Simulation summary

compound; symmetry; case; functional; remark; result
BaCaSn; Pnma; (001) surface, 4.8 Å film; PBEsol+D3(BJ); doubtful: it includes the strain energy of another functional's geometry; surface energy per unit area 0.80 J m-2
tetragonal HfTa2MoC4; I-4m2; Sn incorporated on the Ta sublattice (site 1 of 2), 10% Sn doping; r2SCAN; -; electronic density of states near the Fermi level (within about 0.4 eV) 0.322 states/eV per atom
In2PAs; Pmc21; (010) surface, 7.3 Å film; HSE06; -; calculated energy gap 1.58 eV
tetragonal FeIr2Rh; I4/mmm; (100) surface plane, 7.6-Å-thick slab; HSE06; doubtful: it includes the strain energy of another functional's geometry; surface energy per unit area 2.82 J m-2
orthorhombic Pb3Sn2SeTe4; Imm2; (100) surface plane, 8.9-Å-thick slab; HSE06; -; valence band maximum below the vacuum level 4.68 eV
tetragonal NaAlI4; I-4; -; r²SCAN+rVV10; -; calculated Eg (direct) 4.503 eV
monoclinic Sc5TiAs6; C2/m; -; PBEsol; -; frequency of the lowest Γ-point optical mode (negative values denote imaginary frequencies) 111.1 1/cm
orthorhombic YAsTe; Pnma; (001) surface plane, 8.0-Å-thick slab; BEEF-vdW; doubtful: it includes the strain energy of another functional's geometry; surface energy per unit area 0.74 J m-2
InGa2AlP4; P-42m; Si substituting for Ga, 1 in 8; PBEsol; -; substitutional energy 1.37 eV
FeAs4; C2/m; C substituting for As (next to 3 As and 1 Fe), 1 in 24; SCAN+rVV10; -; calculated energy separation between the highest filled and lowest empty states 0.000 eV
monoclinic SrIrCuO5; C2/c; -; PBEsol; -; magnetic moment per atom 0.03 μB per atom
tetragonal Ni8Au; I4/mmm; -; r²SCAN+rVV10; -; "electronic density of states near the Fermi level (within about 0.4 eV) 1.175 states/eV per atom; spin polarization near the Fermi level -75.05 %; maximum local spin moment 0.808 Bohr magnetons"
orthorhombic TiVO4; C2221; (110) surface plane, 9.2-Å-thick slab; r2SCAN; -; magnetic moment per atom 0.17 μB per atom
hexagonal La3Rh2CuIn3; P-62m; -; r²SCAN+SOC; -; electronic density of states near the Fermi level (within about 0.2 eV) 0.674 states/eV per atom
tetragonal MgZr2Au3; P4/mmm; (110) surface plane, 8.7-Å-thick slab; r2SCAN; -; "average distance from each atom to its closest neighbor 2.857 angstrom; slab thickness between the outermost nuclei 6.980 angstrom; shortest interatomic distance 2.797 angstrom"
hexagonal Fe6AlGe; P-6m2; Ru incorporated on the Fe sublattice (site 1 of 2), substituted fraction x = 1/18; HSE06; -; "electronic density of states near the Fermi level (within about 0.4 eV) 0.355 states/eV per atom; spin polarization near the Fermi level -32.23 %; M_tot per cell 48.23 Bohr magnetons; maximum local spin moment 3.040 Bohr magnetons"
tetragonal MgPt2Al; I4/mmm; -; PBEsol; -; "electronic density of states near the Fermi level (within about 0.2 eV) 0.239 states/eV per atom; average electron speed at the Fermi level 9.902 10⁵ m/s; G_VRH 67.97 GPa; Hill-averaged Young's modulus 180.3 GPa; C11 235.7 GPa; C12 140.2 GPa"
Zr3Au2In; P4/mmm; neutral In vacancy, 24-atom cell; r2SCAN; -; electronic density of states near the Fermi level (within about 0.4 eV) 0.967 states/eV per atom
orthorhombic Nb4CoRh3; Fmm2; -; PBEsol; -; atomic volume 15.0 A^3/atom
CdBe2HgTe4; I-42m; -; r2SCAN; -; atomic volume 28.6 A^3/atom
tetragonal CuGa2Te4; P-42m; -; HSE06; -; electronic density of states near the Fermi level (within about 0.4 eV) 0.377 states/eV per atom
rhombohedral Ti3W3Al2; R32; (10-10) surface plane, 6.1-Å-thick slab; PBEsol; -; electronic density of states near the Fermi level (within about 0.2 eV) 0.928 states/eV per atom
rock-salt ZrC; Fm-3m; B incorporated on the C sublattice, substituted fraction x = 1/16; LDA; -; electronic density of states near the Fermi level (within about 0.4 eV) 0.189 states/eV per atom
tetragonal Sr2Ca; I4/mmm; -; r²SCAN+D4; -; atomic volume 51.5 A^3/atom
La5As4Bi; R-3m; -; r2SCAN; -; atomic volume 31.1 A^3/atom
cubic TiPdPb; F-43m; neutral Pb on the Pd site, 24-atom host supercell; mTASK; doubtful: the moment doesn't fit the electron count, so bands are partly filled on this k-mesh; "M_tot per cell 0.955 Bohr magnetons; maximum local spin moment 0.151 Bohr magnetons"
monoclinic TlAsP2Se6; P21; -; TASK; -; CBM effective mass 0.68 mₑ
cubic Fe7Rh; Im-3m; Ru incorporated on the Rh sublattice, substituted fraction x = 1/4; PBEsol; -; "electronic density of states near the Fermi level (within about 0.4 eV) 0.903 states/eV per atom; spin polarization near the Fermi level 22.15 %; M_tot per cell 70.28 Bohr magnetons; maximum local spin moment 2.519 Bohr magnetons"
monoclinic WPO5; C2/c; -; OFR2; -; electronic density of states near the Fermi level (within about 0.4 eV) 0.408 states/eV per atom
triclinic Ga4Al2PSb2As3; P1; -; HSE06; -; mean separation ⟨d⟩ between antimony and its 4 closest neighbors 2.630 angstrom
cubic NbMnIrAl; F-43m; -; M11-L; doubtful: the average over energy may be far from the value at the Fermi level itself, and can even change the other way; electronic density of states near the Fermi level (within about 0.4 eV) 0.107 states/eV per atom
tetragonal RbO4I; I41/a; (001) surface plane, 12.9-Å-thick slab; HSE06; -; valence band maximum below the vacuum level 9.00 eV